Calculated properties

Hf2Te3Se (Pm) | MACE-MPA-0 (machine-learned potential) (remark: doubtful: it includes the strain energy of another functional's geometry) | ΔH_mix relative to HfSe2 (R-3m) and HfTe2 (R-3m) -0.392 meV per atom